Simulation summary

Compound  Space group  System  observed  Theory  Remark  Result
AgAu2Zn  C2/m, no. 12  -  -  DFT-PBEsol  -  electronic DOS in a window of about ±0.2 eV centered on the Fermi energy 0.280 states/eV per atom; mean magnitude of the group velocity on the Fermi surface 10.56 10⁵ m/s; G_Hill 29.58 GPa; Hill Young's modulus EH 82.96 GPa; directionally averaged bare plasma frequency 7.833 eV; direction-averaged ρλ 9.650 10⁻¹⁶ Ω m²
Co2In2Sr  I4/mmm, no. 139  -  -  DFT-HSE06  -  electronic DOS in a window of about ±0.2 eV centered on the Fermi energy 0.493 states/eV per atom; C11 55.22 GPa; C12 109.4 GPa; C13 61.08 GPa; C33 118.2 GPa; C44 41.37 GPa
GaNb2  I4/mmm, no. 139  -  -  HISS  -  electronic DOS in a window of about ±0.2 eV centered on the Fermi energy 0.661 states/eV per atom; mean magnitude of the group velocity on the Fermi surface 3.178 10⁵ m/s
CrReNi8  P4/m  -  -  DFT-HSE06  -  electronic DOS in a window of about ±0.2 eV centered on the Fermi energy 0.564 states/eV per atom
Pt3Cd  Pm-3m  on the lattice of Pt3In  -  r2SCAN+rVV10  -  electronic DOS in a window of about ±0.2 eV centered on the Fermi energy 0.890 states/eV per atom; mean magnitude of the group velocity on the Fermi surface 4.477 10⁵ m/s
Fe7N2Ni  I4/mmm, no. 139  -  -  MS0  -  electronic DOS in a window of about ±0.2 eV centered on the Fermi energy 0.461 states/eV per atom; spin polarization near the Fermi level -48.84 %; highest spin magnetic moment among all atomic sites 3.139 μB
Co2Ga2La  I4/mmm, no. 139  -  -  DFT-PBEsol  -  electronic DOS in a window of about ±0.2 eV centered on the Fermi energy 0.559 states/eV per atom; G_Hill 42.25 GPa; Hill Young's modulus EH 112.0 GPa; C11 162.8 GPa; C12 102.2 GPa; C13 76.63 GPa
ordered Mg0.4Hg0.6S  R-3m, no. 166  -  -  DFT-PBEsol  -  electronic DOS in a window of about ±0.2 eV centered on the Fermi energy 0.321 states/eV per atom
CaF6NaRb2  Fm-3m, no. 225  -  -  DFT-HSE06  doubtful: the average over energy may be far from the value at the Fermi level itself, and can even change the other way  electronic DOS in a window of about ±0.2 eV centered on the Fermi energy 1.345 states/eV per atom
AuGa2Sc3  P4/mmm, no. 123  -  -  optB88-vdW  -  electronic DOS in a window of about ±0.2 eV centered on the Fermi energy 0.768 states/eV per atom
AuMgZnZr  F-43m, no. 216  -  -  r2SCAN+SOC  -  electronic DOS in a window of about ±0.2 eV centered on the Fermi energy 0.377 states/eV per atom; mean magnitude of the group velocity on the Fermi surface 6.005 10⁵ m/s
D019 WCo3  P63/mmc  -  -  LDA (VWN)  -  electronic DOS in a window of about ±0.2 eV centered on the Fermi energy 0.896 states/eV per atom; spin polarization near the Fermi level -1.01 %; highest spin magnetic moment among all atomic sites 0.250 μB
Ir2LaZr2  I4/mmm, no. 139  at 3 GPa  -  mBEEF  -  electronic DOS in a window of about ±0.2 eV centered on the Fermi energy 0.661 states/eV per atom
Sc2Sn  P6_3/mmc, no. 194  -  -  MS0  -  electronic DOS in a window of about ±0.2 eV centered on the Fermi energy 1.420 states/eV per atom
CoMoNbTi  F-43m, no. 216  -  -  BEEF-vdW  -  electronic DOS in a window of about ±0.2 eV centered on the Fermi energy 0.559 states/eV per atom; spin polarization near the Fermi level 41.12 %; highest spin magnetic moment among all atomic sites 0.476 μB
Al4FeNi3  P4/mmm, no. 123  -1.2% biaxial strain in the (100) plane  -  SCAN+rVV10  -  electronic DOS in a window of about ±0.2 eV centered on the Fermi energy 0.522 states/eV per atom; energy relative to the unstrained structure 1.987 meV/atom; average in-plane stress (tensile positive) -2.487 GPa
LuN4Sc3  P4/mmm, no. 123  -  -  DFT-PBEsol  -  electronic DOS in a window of about ±0.2 eV centered on the Fermi energy 0.040 states/eV per atom; G_Hill 161.0 GPa; Hill Young's modulus EH 382.1 GPa; C11 416.0 GPa; C12 93.89 GPa; C13 97.00 GPa
AlB2-type B2Sc  P6/mmm, no. 191  -  -  DFT-PBEsol  -  electronic DOS in a window of about ±0.2 eV centered on the Fermi energy 0.307 states/eV per atom; mean magnitude of the group velocity on the Fermi surface 6.094 10⁵ m/s
Lu3N4Zr2  P-3m1, no. 164  -  -  LAK  -  electronic DOS in a window of about ±0.2 eV centered on the Fermi energy 0.391 states/eV per atom
AlPd2Y  P6_3/mmc, no. 194  +3.38% shear strain between [11-20] and [1-100]  -  optB86b-vdW  -  electronic DOS in a window of about ±0.2 eV centered on the Fermi energy 0.559 states/eV per atom; energy relative to the unstrained structure 2.283 meV/atom; shear stress σs 1.194 GPa
AsInN2Ti4  P-6m2, no. 187  -  -  DFT (LDA)  -  electronic DOS in a window of about ±0.2 eV centered on the Fermi energy 0.472 states/eV per atom
As2Mo  C2/m, no. 12  -  -  r2SCAN+rVV10  -  electronic DOS in a window of about ±0.2 eV centered on the Fermi energy 0.329 states/eV per atom
Ru5Ge  P2/m  +1% uniaxial strain along [010]  -  DFT-r2SCAN  -  electronic DOS in a window of about ±0.2 eV centered on the Fermi energy 1.032 states/eV per atom; energy relative to the unstrained structure 0.976 meV/atom; σ (uniaxial, tension positive) 2.346 GPa
SnGe5Pb2  Cmm2  -  -  LAK  -  electronic DOS in a window of about ±0.2 eV centered on the Fermi energy 0.078 states/eV per atom
Mn3Si  Pm-3m, no. 221  on the lattice of Mn3Ge  unstrained Mn3Si (D0_3, Fm-3m): ordered moment 0.19 μB (for Mn, 4.2 K, B/D sites)  DFT (LDA)  -  electronic DOS in a window of about ±0.2 eV centered on the Fermi energy 1.485 states/eV per atom; mean magnitude of the group velocity on the Fermi surface 1.352 10⁵ m/s; spin polarization near the Fermi level -28.45 %; highest spin magnetic moment among all atomic sites 2.274 μB
Au2Ge2Y  I4/mmm, no. 139  -  -  DFT-HSE06  -  electronic DOS in a window of about ±0.2 eV centered on the Fermi energy 0.178 states/eV per atom
IrSe4Sn  C2/m, no. 12  +0.8% biaxial strain in the (100) plane  -  HSE06+D3(BJ)  -  electronic DOS in a window of about ±0.2 eV centered on the Fermi energy 0.391 states/eV per atom; energy relative to the unstrained structure 1.502 meV/atom; average in-plane stress (tensile positive) 1.393 GPa
B4TaV  Immm, no. 71  -  -  HISS  -  electronic DOS in a window of about ±0.2 eV centered on the Fermi energy 0.246 states/eV per atom
Al3CuPt2Y3  P-62m, no. 189  -  -  r2SCAN+rVV10  -  electronic DOS in a window of about ±0.2 eV centered on the Fermi energy 0.571 states/eV per atom
RuTaCN  Amm2  -  -  BEEF-vdW  -  electronic DOS in a window of about ±0.2 eV centered on the Fermi energy 0.515 states/eV per atom
CrRu4Ta3  Im-3m, no. 229  -  -  PBEsol+SOC  -  electronic DOS in a window of about ±0.2 eV centered on the Fermi energy 0.732 states/eV per atom; highest spin magnetic moment among all atomic sites 2.920 μB; magnitude of the largest atomic orbital magnetic moment 0.006 μB
Co4PtSc5  P4/mmm, no. 123  -  -  DFT-PBEsol  -  electronic DOS in a window of about ±0.2 eV centered on the Fermi energy 0.510 states/eV per atom; spin polarization near the Fermi level 31.46 %; highest spin magnetic moment among all atomic sites 0.626 μB